First-principles data

r²SCAN run on InGaS3 [P61], Ru substituting for In, 1 in 6 (remark: doubtful: the moment doesn't fit the electron count, so bands are partly filled on this k-mesh) finished: total spin moment per cell = 0.875 μB, maximum atom-resolved spin moment = 0.502 μB
HISS+SOC run on ordered Mg0.5Hg0.25Zn0.25S [I-42m], (100) surface, 5.7 Å thick film finished: theoretical lowest direct band-gap energy E_dir = 3.428 eV
optB88-vdW run on BaPdGa [P6_3/mmc], neutral interstitial O atom, pure-element reservoirs, 24-atom supercell (remark: doubtful: it includes the strain energy of another functional's geometry) finished: formation energy = -4.3 eV
PBEsol run on CdAs2 [P21/c], (001) surface, 8.2 Å film finished: γ_surf = 0.4 J/m2